Computed values

DFT-r2SCAN run on Ti2NbAl5 [I4/mmm, No. 139], Zn on the Al site (Zn_Al) (next to 8 Al and 4 Nb), on 1 of 25 sublattice sites finished: electronic density of states near the Fermi level (within about 0.4 eV) = 0.536 states/eV per atom